Simulation summary

C₁₂H₆Br₂Cu₂FeN₈ (C2/c, monoclinic), (001) surface, outermost layer H, subsurface H, from the bulk band edges; HSE; electron affinity (EA) 3.00 eV
ZnTiN2 (I-42d), (102) surface, ending in ZnTiN2 over ZnTiN2, from the bulk band edges; r²SCAN; electron affinity (EA) 2.79 eV
Cl1 La1 O4 S1 (P2₁/c, monoclinic), (100) surface, outermost layer O, subsurface SO, from the bulk band edges; r²SCAN; electron affinity (EA) 3.91 eV
Cu2InGaTe2Se2 (C2), (20-1) surface, ending in CuInSe2 over Te, from the bulk band edges; r2SCAN+rVV10; electron affinity (EA) 4.52 eV
K₂Nd(NO₃)₅·2H₂O (Fdd2, orthorhombic), (010) surface, outermost layer H (out of KOH), subsurface H, O, KO (out of KOH), N, 2 O, O, O, O, O, N, NdNO, N, O, O, O, O, 2 O, N, KOH, H, O, O, H, KOH and N, from the bulk band edges; r²SCAN (remark: 4f levels left out); electron affinity (EA) 2.03 eV
S1 Se1 W1 (P3̄m1, trigonal), (0001) surface, outermost layer Se, subsurface W, Se and S, from the bulk band edges; r2SCAN+rVV10; electron affinity (EA) 4.30 eV
Rb2 Se5 (P2₁2₁2₁, orthorhombic), (101) surface, outermost layer Se, subsurface Se, Se and RbSe, from the bulk band edges; r2SCAN+rVV10; electron affinity (EA) 3.61 eV
I1 Li1 O4 (P2₁/c, monoclinic), (101̄) surface, outermost layer half a plane of O, subsurface half a plane of O, O, O, I, 2 Li, I, O, O, 2 O, 2 O and O, from the bulk band edges; HSE; electron affinity (EA) 6.06 eV